With HISS, we obtain for V_O with added S near the a-Al2O3/a-SiO2 interface (d_int = 0.6 Å (in a-Al2O3, from interface #1)) (remark: one site in one model; a lower structure may be missing; not checked against measurements) an energy released on binding a free S atom, with the Fermi level at mid-gap of amorphous Al2O3 of 4.01 eV.
With hybrid DFT (HSE06), we obtain for near-interfacial V_O in an amorphous La2O3/SiO2 bilayer, both layers amorphous (4.9 Å from interface 1 in a-La2O3, coordinated by 4 La) (remark: one site in one model; the glass itself may hold the carrier; includes a wider rearrangement of the stack; not converged with the cell's size; this method missed its lab check) a +1/0 CTL referenced to the VBM of amorphous La2O3 of 3.91 eV, an E_CBM(a-La2O3) − ε(+1/0) of 0.81 eV, a +1/0 CTL referenced to the VBM of amorphous SiO2 of 6.05 eV and an E_CBM(a-SiO2) − ε(+1/0) of 1.42 eV.
Calculations on an ordered alloy with nickel at a site fraction x = 1/16 on the molybdenum sublattice of molybdenum (Mo) (Im-3m) (uncharged Mo15Ni ordered cell, symmetry Pm-3m, pulled along [100] under uniaxial stress) with DFT (r2SCAN) yield a strain energy at 1% tensile strain of 1.6 meV/atom, a strain energy at 2.5% tensile strain of 10.0 meV/atom, a strain energy at 5% tensile strain of 37.7 meV/atom, a strain energy at 7.5% tensile strain of 79.2 meV/atom, a strain energy at 10% tensile strain of 130.8 meV/atom and a strain energy at 11.2% tensile strain of 158.9 meV/atom.
Calculations on Al on Si's site next to B on Si's site in 4H-SiC (P63mc) (4H polytype, charge -1, spin 1/2, on the hexagonal site of Si and the quasi-cubic site of Si, about Cs symmetry, nucleus: C with 4 Si at 1.88 to 1.89 Å, 2.95 Å from the atom with the most spin) with DD-PBE0 on HSE06 geometries yield an A_iso(¹³C) of 12.3 MHz, an axial component b of the carbon-13 hyperfine tensor (A∥ = a + 2b) of 4.07 MHz and a spin-up minus spin-down electron count in the atom's Voronoi cell of 0.037 electrons.